First-principles data

Task: estimate the SevenNet-0 (machine-learned potential) result for CuZnAl4 (I41/amd, no. 141).
Answer: Hill-averaged shear modulus GH 23.97 GPa, VRH Young's modulus 65.34 GPa, single-crystal elastic constant C11 99.89 GPa, single-crystal elastic constant C12 70.60 GPa, single-crystal elastic constant C13 65.27 GPa and single-crystal elastic constant C33 112.5 GPa

Task: estimate the PET-OMat-S (machine-learned potential) result for NbTaCN (P31m, no. 157).
Answer: Hill-averaged shear modulus GH 152.2 GPa, VRH Young's modulus 385.6 GPa, single-crystal elastic constant C11 453.2 GPa, single-crystal elastic constant C12 202.5 GPa, single-crystal elastic constant C13 143.1 GPa and single-crystal elastic constant C33 598.3 GPa

Q: What does MACE-MPA-0 (machine-learned potential) give for Co3GeAl2 (P4/mmm, no. 123)?
A: The Hill-averaged shear modulus GH is 91.45 GPa, the VRH Young's modulus is 237.1 GPa, the single-crystal elastic constant C11 is 279.0 GPa, the single-crystal elastic constant C12 is 158.1 GPa, the single-crystal elastic constant C13 is 145.3 GPa and the single-crystal elastic constant C33 is 288.8 GPa.

Q: What does DFT-PBEsol give for HfTiN2O (I4mm, no. 107)?
A: The Hill-averaged shear modulus GH is 43.54 GPa, the VRH Young's modulus is 120.3 GPa, the single-crystal elastic constant C11 is 209.3 GPa, the single-crystal elastic constant C12 is 157.2 GPa and the single-crystal elastic constant C13 is 130.8 GPa.

Q: What does PET-OMAD-S (machine-learned potential) give for Li4Al4Si3Ge (P-43m, no. 215)?
A: The Hill-averaged shear modulus GH is 49.19 GPa, the VRH Young's modulus is 117.4 GPa, the max. Γ phonon freq. (computed cell) is 401.0 1/cm, the formation energy referenced to the F-43m phases of LiAlGe and LiAlSi is -0.190 meV/atom, the Poisson's ratio (Hill) is 0.193 and the polycrystalline longitudinal elastic wave velocity vl is 7.415 km s⁻¹.

Task: estimate the DFT-r2SCAN result for GeHf3O8 (P2/m, no. 10).
Answer: Hill-averaged shear modulus GH 116.2 GPa, VRH Young's modulus 299.8 GPa, Poisson's ratio (Hill) 0.290, polycrystalline longitudinal elastic wave velocity vl 6.699 km s⁻¹ and isotropic aggregate VS 3.646 km s⁻¹

Task: estimate the PET-OMat-S (machine-learned potential) result for KNaZnTe2 (I-4m2, no. 119).
Answer: Hill-averaged shear modulus GH 5.24 GPa, VRH Young's modulus 14.35 GPa, single-crystal elastic constant C11 37.09 GPa, single-crystal elastic constant C12 11.93 GPa, single-crystal elastic constant C13 8.70 GPa and single-crystal elastic constant C33 31.65 GPa

Q: What does PET-OMat-S+D3(BJ) (machine-learned potential) give for CaSiN2 (I-42d)?
A: The Hill-averaged shear modulus GH is 71.68 GPa, the VRH Young's modulus is 183.2 GPa, the single-crystal elastic constant C11 is 336.6 GPa, the single-crystal elastic constant C12 is 65.90 GPa, the single-crystal elastic constant C13 is 112.5 GPa and the single-crystal elastic constant C33 is 122.6 GPa.

Q: What does PET-OMAD-S (machine-learned potential) give for ScB2 (P6/mmm) (on the lattice of AlB2)?
A: The Hill-averaged shear modulus GH is 261.9 GPa, the VRH Young's modulus is 610.9 GPa, the single-crystal elastic constant C11 is 684.6 GPa, the single-crystal elastic constant C12 is 116.0 GPa, the single-crystal elastic constant C13 is 161.3 GPa and the single-crystal elastic constant C33 is 513.7 GPa.

Q: What does SevenNet-0+D3(BJ) (machine-learned potential) give for Al2Sn4O11 (P-1, no. 2)?
A: The Hill-averaged shear modulus GH is 55.85 GPa, the VRH Young's modulus is 146.7 GPa, the max. Γ phonon freq. (computed cell) is 989.6 1/cm and the Poisson's ratio (Hill) is 0.314.

Task: estimate the PET-OMAD-S (machine-learned potential) result for SrGaAlS4 (P4/nbm, no. 125).
Answer: Hill-averaged shear modulus GH 22.44 GPa, VRH Young's modulus 56.22 GPa, single-crystal elastic constant C11 61.88 GPa, single-crystal elastic constant C12 20.69 GPa, single-crystal elastic constant C13 18.94 GPa and single-crystal elastic constant C33 109.7 GPa

Q: What does SevenNet-0 (machine-learned potential) give for BaN6 (barium azide) (Fddd, no. 70)?
A: The Hill-averaged shear modulus GH is 12.51 GPa, the VRH Young's modulus is 32.71 GPa, the Poisson's ratio (Hill) is 0.307, the polycrystalline longitudinal elastic wave velocity vl is 3.957 km s⁻¹, the isotropic aggregate VS is 2.087 km s⁻¹ and the ΘD (elastic) is 263.7 K.